When cubic CoAl (space group Pm-3m) (in shear on (110) along [1-11], other stresses relaxed) is calculated with DFT-r2SCAN (remark: run without spin, though a magnetic state lies lower at the highest stress), the relative volume change at 1.4% shear strain is 0.0 %, the relative volume change at 3.5% shear strain is 0.1 %, the relative volume change at 7% shear strain is 0.3 %, the relative volume change at 10.5% shear strain is 0.7 %, the relative volume change at 14% shear strain is 1.1 % and the relative volume change at 17.5% shear strain is 1.5 %.
When a Cl atom (in ClHO2V; bonded to V) of the adsorbed product of the step O-VOCl2* + H2O → O-VOCl(OH)* + HCl (earlier: VOCl3 binds at O-H and loses Cl as HCl) on α-cristobalite SiO2(101) with 4.9 single silanols per nm² (coverage 0.61 per nm²) is calculated with r2SCAN ΔSCF on r2SCAN+rVV10 geometries (remark: not checked against measurements; the product may have lower forms), the Cl 2p3/2 binding energy shift relative to Cl bonded to V in gas-phase VOCl3 is -1.13 eV, the Cl 2p3/2 CLS in the initial-state approximation, relative to Cl bonded to V in isolated VOCl3 molecules is -0.67 eV and the final-state term of ΔBE(Cl 2p3/2) vs. gas-phase VOCl3 (reference Cl bonded to V) is -0.46 eV.